{"compound": "AmO2", "space_group": "Fm-3m", "system": "neutral vacancy on the Am sublattice, 24-atom cell, Am-rich", "method": "mBEEF", "remark": "doubtful: it includes the strain energy of another functional's geometry", "formation energy [eV]": 9.96}
{"compound": "MnMoP2", "space_group": "P6_3/mmc", "system": "neutral Mn antisite on the P site, 32-atom cell", "method": "GGA-PBEsol", "density of states within about 0.4 eV of the Fermi level [states/eV per atom]": 0.603, "spin polarisation near the Fermi level [%]": 5.08, "net spin moment of the cell [μB]": 9.243, "largest spin moment on one atom [μB]": 2.123}